Simulation summary

Crystal  Symmetry  Case  Functional  Remark  Result  experiment
Cl2I4NbRb  P-1  -  DFT (LDA)  doubtful: the cell and its end members may not have kept one structure  ΔE_mix vs. R-3 RbNbCl6 and R-3 RbNbI6 0.587 meV per atom  -
NiPt3Ta  C2/c  (0 0 1) slab, 8.9 Å thick film  HSE12s  -  work function Φ 5.14 eV  -
ZrPd7As2  I4/mmm  (100) surface, 8.1 Å film  PET-OMat-S (machine-learned potential)  -  surface energy per unit area 1.17 J m⁻²  -
h-InO3Y  -  Ba dopant on an Y site (site 2 of 2), 1 out of 6  DFT-PBEsol  -  total magnetic moment per cell 1 μB; largest local spin magnetic moment μ_spin 0.084 μB  -
Sb4STe5  Cm  sheet, 1 layer  GW (G0W0@r2SCAN)  -  calculated electronic band gap 1.21 eV  -
C2N3Zr5  I4/mmm  (1 1 0) slab, 4.6 Å thick film  DFT (LDA)  doubtful: it includes the strain energy of another functional's geometry  surface energy per unit area 1.98 J m⁻²  -
Pd2SbSn4  R-3m  Cu dopant on a Pd site, 1 out of 8  DFT-r2SCAN  -  cell parameter a 4.496 Å; cell length c 28.84 Å; average distance from the impurity site to the 8 nearest atoms 2.788 Å; ΔV/V (per-atom volumes) -0.323 %  -
Y2TeSe  R3m  -  rVV10  doubtful  mean density of states in a window of roughly ±0.4 eV centred on E_F 0.377 states/eV per atom  -
B2CoGaO6  R-3  Cd dopant on a Ga site, 1 out of 4  LMBJ  -  total magnetic moment per cell 7 μB; largest local spin magnetic moment μ_spin 1.932 μB  -
YB6  Pm-3m  Pb substituting for Y, 1 in 8  r2SCAN+SOC  -  mean density of states in a window of roughly ±0.4 eV centred on E_F 0.130 states/eV per atom  -
AgGe2As3  Cc  (010) surface, 12.2 Å film  DFT-HSE06  -  calculated minimum direct band gap 0.421 eV  -
HfN2OZr  I4mm  -  DFT-r2SCAN  -  ΔE_mix vs. I4/mmm Zr2N2O and I4/mmm Hf2N2O 1.493 meV per atom  -
Al4NiPt2  R-3m  (10-10) slab, 6.0 Å thick film  DFT-HSE06  -  calculated electronic band gap 0.00 eV  -
Cu2Hf3Zn3  P-62m  Cd dopant on a Cu site, 1 out of 6  MACE-MPA-0 (machine-learned potential)  doubtful: it relaxed to a cell whose proportions differ from the given one's by over 8%  substitution energy 1.15 eV  -
Cu2MgZn10  P-1  neutral Mg-on-Cu antisite, supercell size: 26 atoms  r2SCAN+D3(BJ)  -  mean density of states in a window of roughly ±0.4 eV centred on E_F 0.298 states/eV per atom  -
Ca2Cu3Ge  P6_3/mmc  -  DFT-PBEsol  -  mean density of states in a window of roughly ±0.4 eV centred on E_F 0.406 states/eV per atom  -
AlMn  Pm-3m  -  DFT-HSE06  -  mean density of states in a window of roughly ±0.4 eV centred on E_F 0.331 states/eV per atom; spin polarization near the Fermi level -55.63 %; largest local spin magnetic moment μ_spin 3.915 μB  AlMn (τ, P4/mmm): ordered moment 1.94 μB (for Mn)
FeGeNi2O6  R3  Si dopant on a Ge site, 1 out of 4  DFT-r2SCAN  doubtful: the cells may differ in a second way, such as a distortion that only some of them made, so their differences needn't come from the stated change  mean density of states in a window of roughly ±0.4 eV centred on E_F 0.224 states/eV per atom  -
FrSeO2F  P21/m  (010) surface, 9.9 Å film  BEEF-vdW  -  E_vac − E_VBM 6.63 eV  -
Mg3SSe2  Cc  (010) surface, 18.6 Å film  r2SCAN+rVV10  -  CBM depth below vacuum 3.04 eV  -
Ba2RhNi  R3m  (11-20) surface, 6.4 Å film  BEEF-vdW  doubtful: it includes the strain energy of another functional's geometry  surface energy per unit area 0.62 J m⁻²  -
AlIn4N5  R3m  O dopant on a N site (site 5 of 5), 1 out of 15  DFT-r2SCAN  -  cell parameter a 3.452 Å; cell length c 42.71 Å; average distance from the impurity site to the 4 nearest atoms 2.206 Å; ΔV/V (per-atom volumes) 0.807 %  -
Ba3Nb2O9Sr  P-3m1  -  r2SCAN+rVV10  -  calculated largest gap near E_F 3.445 eV; calculated occupied-unoccupied gap 3.445 eV  -
In2B2As3Sb  P1  -  DFT-r2SCAN  -  power reflection coefficient at 589 nm 38.87 %; real refractive index (589 nm) 4.128; imaginary part of the refractive index at 589 nm 0.846; real refractive index (193 nm) 1.247; imaginary part of the refractive index at 193 nm 2.560  -